When S4Se2Ta2W [P3m1, no. 156] is calculated with r2SCAN+rVV10, the density is 7.47 g/cm³.
We ran r2SCAN+rVV10 on Bi2Fr2Pt [Cmcm, no. 63] and found that its formation energy is -0.4 eV per atom.
We ran r2SCAN+U on CoFNa2O4P [Pbcn, no. 60] and found that its mean Bader basin volume (Na) is 8.2 Å³, its mean Bader basin volume (Co) is 9.5 Å³, its mean Bader basin volume (P) is 2.8 Å³, its mean Bader basin volume (O) is 15.9 Å³ and its mean Bader basin volume (F) is 12.1 Å³.
When strontium orthoplumbate [Pbam, no. 55] is calculated with r²SCAN, the mean Bader charge (Sr) is 1.59 e, the mean Bader charge (Pb) is 2.02 e and the mean Bader charge (O) is -1.30 e.